First-principles data

ordered WTe2.5Se0.5 (space group P1, triclinic) / PET-OMAD-S (machine-learned potential) (remark: doubtful: it includes the strain energy of another functional's geometry) / energy of mixing from WTe3 and WSe3 in the Cmcm structure: 9.615 meV/atom
ordered WTe1.5Se1.5 (space group P-1, triclinic) / r²SCAN+rVV10 / energy of mixing from WTe3 and WSe3 in the Cmcm structure: 22.05 meV/atom